r²SCAN run on trigonal Zr3NbAl2C2 (P3m1, No. 156), -1% biaxial strain in the (0001) plane finished: atomic volume = 16.4 A^3/atom
PBEsol run on hexagonal NbMnAs (P-62m, No. 189) (remark: not the ground state; doubtful: the cell's symmetry or starting geometry may have kept it from a lower structure) finished: atomic volume = 14.1 A^3/atom
HSE06 run on rhombohedral KTlBr2 (R-3m, No. 166) finished: bulk modulus B = 16 GPa
AM05 run on cubic NiZnAs (F-43m, No. 216) finished: density of states within about 0.2 eV of the Fermi energy = 0.404 states/eV per atom, average Fermi velocity = 7.108 10⁵ m/s
Stillinger-Weber (force field) run on Hg5ZnS3Se3 (P3m1) finished: atomic volume = 25.7 A^3/atom
r2SCAN+D3(BJ)-ATM run on orthorhombic Sc2SbTe (Pmmn, No. 59) finished: density of states within about 0.2 eV of the Fermi energy = 0.453 states/eV per atom
PBE0 run on trigonal ScInAl2O6 (P-3m1, No. 164) finished: computed band gap Eg = 5.37 eV
rVV10 run on triclinic C6H6AlIO2 (P-1, No. 2), at 1 GPa (remark: doubtful) finished: effective mass of electrons = 2.71 m₀